Simulation summary

PBE gives a (110)-oriented surface of NiCoFe2 [Pmmm] (8.2-Å-thick slab) a surface energy γ of 2.12 J/m^2.
vdW-DF-C09 predicts that a (100)-oriented surface of orthorhombic NiSi [Pnma] (5.2-Å-thick slab) (remark: doubtful: it includes the strain energy of another functional's geometry) has a surface energy γ of 2.68 J/m^2.